{"formula": "Cd4SnTe5", "sg": "I4/mmm, tetragonal", "case": "lattice fixed to that of Ca4SnTe5", "xc": "MACE-MPA-0 (machine-learned potential)", "remark": "without LO-TO splitting", "highest phonon wavenumber at q = 0 (without LO–TO splitting) [cm^-1]": 77}
{"formula": "CaGa2P2O7", "sg": "R32", "xc": "HSE06 hybrid DFT", "mean atomic volume [Å³/atom]": 14.8}